## Ag on InP(110)
r2SCAN with HSE06 band edges results
remark: this method failed a lab check: a barrier's change between two contacts on one III–V crystal; this method failed a lab check: a barrier's change between two nitrides or other such compounds on Si or Ge
Schottky barrier Φ_n: 0.510 eV
Schottky barrier Φ_p: 0.826 eV
lab value: Ag on InP: Schottky barrier for electrons = 0.54 eV ((110) face, 300 K, n-type, vacuum-cleaved surface, C-V), Schottky barrier for holes = 0.78 eV ((100) face, 300 K, p-type, chemically etched surface, photoresponse)